Calculated properties

* Li₂SbOF₅ [P3₁], +1.6% isotropic strain within the (0001) plane: PW91 calculated min. direct gap 2.431 eV
* NbSeI2, sheet, +2.4% biaxial strain in its plane: PET-MAD-S 1.6 (machine-learned potential) total energy per atom referenced to zero strain 8.108 meV atom⁻¹, average in-plane stress (tensile positive) 1.044 N/m